First-principles data

| Formula | System | Theory | Remark | Result |
|---|---|---|---|---|
| the reaction Rh(CH2CHCH2)3* + O* → Rh(CH2CHCH2)2(CH2CHCH)* + OH* on Rh(111) precovered with 10.2 O per nm² | 1.57 nm² cell | RPBE//rev-vdW-DF2 | an adsorbed state may be short-lived | activation barrier from the separately adsorbed reactants 1.98 eV |
| reaction MoBr4* + SiCl3* → MoBr3* + SiBrCl3* on Si-terminated hexagonal MoSi2(10-11) | - | rev-vdW-DF2 | this method missed its lab check; the surface itself rearranges | activation barrier from the separately adsorbed reactants 1.81 eV |
| the reaction MoCl4* + H* → MoCl3* + HCl* on Si-terminated Mo5Si3(110) | - | optB88-vdW//rev-vdW-DF2 | the same calculation in rev-vdW-DF2 missed its lab check; a bond is so stretched that an adsorbate may be little more than its pieces; the barrier may be far too high, as the path may not begin at the reactant's lowest pose; the path may not begin at the reactant's pose; only an estimate, as no saddle converged; further bonds break past the saddle | activation barrier from the separately adsorbed reactants 2.01 eV |
| *WO(CH3)Cl3 + *H → *WOCl3 + *CH4 on W(110) | - | rev-vdW-DF2 | this method missed its lab check; the barrier may be far too high, as the path may not begin at the reactant's lowest pose | activation barrier from the separately adsorbed reactants 1.21 eV |
| the reaction Cu(hfac)2* + O* → Cu(hfac)* + CF3C(O)2CHC(CF3)O* on Cu(111) | hfac: hexafluoroacetylacetonate | RPBE//rev-vdW-DF2 | only an estimate, as no saddle converged | activation barrier from the separately adsorbed reactants 1.77 eV |
| the reaction H2O* + O* → 2 OH* on Mo(110) precovered with 8.0 O per nm² | 1.12 nm² cell | r2SCAN+rVV10//rev-vdW-DF2 | the same calculation in rev-vdW-DF2 missed its lab check on clean surfaces' barriers; the layer rearranges into a higher form than its reference, and a lower one may exist | activation barrier from the separately adsorbed reactants 0.46 eV; reverse activation barrier from the separately adsorbed products 0.77 eV; energy of the transition state less that on the clean surface, both relative to the gas 0.61 eV |
| reaction Ru(CH2CHCHCH2)(PhEt)* + O* → Ru(PhEt)* + CH2CHCHCH2O* on Ru(10-15) precovered with 5.9 O per nm² | 1.69 nm² cell, PhEt: ethylbenzene | RPBE//rev-vdW-DF2 | the layer rearranges into a higher form than its reference, and a lower one may exist; the search may have missed a lower arrangement of the layer; only an estimate, as no saddle converged | activation barrier from the separately adsorbed reactants 0.40 eV |
| the reaction CHCCHCHCHO* + O* → CHCCHCHCO* + OH* on Pt(111) | - | r2SCAN+rVV10//rev-vdW-DF2 | the same calculation in rev-vdW-DF2 missed its lab check | activation barrier from the separately adsorbed reactants 1.65 eV |
| reaction Al(C2H5)2* + NiCl2* → Al(C2H5)2Cl* + NiCl* on the Al-terminated NiAl(100) surface | - | optB88-vdW//rev-vdW-DF2 | the same calculation in rev-vdW-DF2 missed its lab check | activation barrier from the separately adsorbed reactants 0.53 eV |
| CH3CH(CH2)CH3 transfer from Al(CH3CH(CH2)CH3)3Cl* to RuCl3* forming Al(CH3CH(CH2)CH3)2Cl* and Ru(CH3CH(CH2)CH3)Cl3* on Al/Ru-terminated RuAl(110) | - | optB88-vdW//rev-vdW-DF2 | the same calculation in rev-vdW-DF2 missed its lab check | activation barrier from the separately adsorbed reactants 0.55 eV |
| reaction Al(C2H5)3I* + ZrI3* → Al(C2H5)2I* + Zr(C2H5)I3* on Al-terminated D023-ZrAl3(110) | - | optB88-vdW//rev-vdW-DF2 | the same calculation in rev-vdW-DF2 missed its lab check; a reactant or product has no intact minimum | activation barrier from the separately adsorbed reactants 0.52 eV |
| the reaction H2O2* + Cl* → OOH* + HCl* on Co(0001) | - | RPBE//rev-vdW-DF2 | only an estimate, as no saddle converged; a reactant or product has no intact minimum | activation barrier from the separately adsorbed reactants 1.50 eV |